Computed values

CaAgSb in Pnma, C on Sb's site
functional: r2SCAN with HSE06 band edges
acceptor level (0/-) above Ev: 0.01 eV
acceptor level (0/-) below Ec: 0.41 eV

w-AlN, pair made of aluminum-site silicon and aluminum-site zinc
functional: PBE0
donor level (+/0) above Ev: 0.79 eV

Dy2OS2 in P21/c, dysprosium self-interstitial
functional: r2SCAN with HSE06 band edges
remark: further charges may be stable; 4f levels left out
triple donor level (3+/2+) above Ev: 2.17 eV
triple donor level (3+/2+) below Ec: 1.37 eV
transition level (2+/0) above Ev: 2.53 eV
transition level (2+/0) below Ec: 1.02 eV

SrAl2S4 in Fddd, sulfur-site chlorine, 32h position, fractional coordinates 0.0, 0.25, 0.67
functional: HSE06
transition level (+/-) above Ev: 3.70 eV
transition level (+/-) below Ec: 1.11 eV
double acceptor level (-/2-) above Ev: 4.58 eV
double acceptor level (-/2-) below Ec: 0.23 eV

Mg2Mo3O8 in P63mc, O vacancy, site 6c at 0.49 0.51 0.58
functional: r2SCAN with HSE06 band edges
double donor level (2+/+) above Ev: 1.38 eV
double donor level (2+/+) below Ec: 1.60 eV
donor level (+/0) above Ev: 1.67 eV
donor level (+/0) below Ec: 1.31 eV
acceptor level (0/-) above Ev: 2.61 eV
acceptor level (0/-) below Ec: 0.37 eV

zinc-blende CdSe in F-43m, N on Se's site
functional: HSE06
acceptor level (0/-) above Ev: 0.25 eV
acceptor level (0/-) below Ec: 1.27 eV

chalcopyrite CuAlS2 in I-42d, Si on Al's site
functional: HSE06
transition level (+/-) above Ev: 2.36 eV
transition level (+/-) below Ec: 0.79 eV

cubic Y2O3 in Ia-3, yttrium-site boron, position 8a, x/a = 0, y/b = 0, z/c = 0
functional: HSE06
transition level (4+/3+) above Ev: 0.75 eV
transition level (4+/3+) below Ec: 4.91 eV
donor level (+/0) above Ev: 1.01 eV
donor level (+/0) below Ec: 4.65 eV

Ag6W3O8(TeO3)4 in C2/c, tellurium-site manganese
functional: HSE06
remark: further charges may be stable
double donor level (2+/+) above Ev: 0.10 eV
double donor level (2+/+) below Ec: 3.79 eV
donor level (+/0) above Ev: 0.11 eV
donor level (+/0) below Ec: 3.78 eV
acceptor level (0/-) above Ev: 1.28 eV
acceptor level (0/-) below Ec: 2.61 eV

beta-PtO2 in Pnnm, N on O's site
functional: HSE06
donor level (+/0) above Ev: 0.10 eV
donor level (+/0) below Ec: 1.94 eV
acceptor level (0/-) above Ev: 2.04 eV
acceptor level (0/-) below Ec: 0.00 eV

Sc2TeO6 in P42/mnm, interstitial hydrogen
functional: DD-RSH-CAM
transition level (+/-) above Ev: 4.21 eV
transition level (+/-) below Ec: 1.75 eV

AgScP2Se6 in P-31c, Cl on Se's site
functional: HSE06
donor level (+/0) above Ev: 0.97 eV
donor level (+/0) below Ec: 1.42 eV
acceptor level (0/-) above Ev: 0.97 eV
acceptor level (0/-) below Ec: 1.41 eV

Bi2MgO6 in P42/mnm, interstitial O
functional: r2SCAN with HSE06 band edges
double donor level (2+/+) above Ev: 0.81 eV
double donor level (2+/+) below Ec: 0.23 eV
donor level (+/0) above Ev: 1.03 eV
donor level (+/0) below Ec: 0.00 eV

Hf7ZrO16 in P1, vacant oxygen site, position 1a, x/a = 0.19, y/b = 0.55, z/c = 0.4
functional: HSE06
double donor level (2+/+) above Ev: 3.63 eV
double donor level (2+/+) below Ec: 2.27 eV
donor level (+/0) above Ev: 4.11 eV
donor level (+/0) below Ec: 1.80 eV

magnesite (MgCO3), oxygen self-interstitial
functional: HSE06
donor level (+/0) above Ev: 0.77 eV
donor level (+/0) below Ec: 6.39 eV
transition level (0/2-) above Ev: 3.69 eV
transition level (0/2-) below Ec: 3.47 eV

scrutinyite-type SnO2, interstitial lithium
functional: HSE06
donor level (+/0) above Ev: 3.11 eV
donor level (+/0) below Ec: 0.02 eV